Calculated properties

Compound; Symmetry; System; Method; Remark; Result
monoclinic HfO2; P21/c; Sr on Hf's site next to W on Hf's site, charge -1, spin 1/2, about C1 symmetry, nucleus: Sr with 7 O at 2.28 to 2.46 Å, part of the defect, 3.32 Å from the atom with the most spin; HSE; the isotropic part lacks core polarization; "strontium-87 hyperfine tensor eigenvalue closest to zero -1.60 MHz; strontium-87 hyperfine tensor eigenvalue with the middle absolute value -1.67 MHz; principal HFCC A(⁸⁷Sr), greatest in magnitude -2.37 MHz"
Mo; Im-3m; Ru-S pair (Ru on Mo's site and S on Mo's site), 108-site supercell; r²SCAN; -; Ru–S distance in the lowest-energy configuration found 3.00 Å
MgZnO2 (Pmc21) with Ga replacing 6.25% of the Zn atoms, i.e. 1.3×10²¹ Ga atoms per cm³; -; ordered alloy, periodically repeated neutral dopants, lattice constants fixed at the undoped r2SCAN values, no SOC; HSE06 on r2SCAN geometries; this method missed its lab check; "EF − EV 4.769 eV; blue shift of the absorption edge 0.939 eV; electron effective mass from the plasma frequency 0.473 m_0; ωp (unscreened) 1.96 eV"
bare (0001)-oriented cobalt surface; -; "C atom (bonded to 3 H and C; 3.4 Å above the adsorbate-free surface's top heavy atom) of intact adsorbed AlEt3, areal coverage of 1.19 per square nanometer"; PBEsol ΔSCF on r2SCAN+rVV10 geometries; "not checked against measurements; partly dissociated, with a bond stretched by over 18%; at best metastable, as a reacted form is lower"; core-level C 1s binding-energy shift (relative to C bonded to 3 H and C in gaseous AlEt3, after adding the adsorbate-free surface's work function) -0.81 eV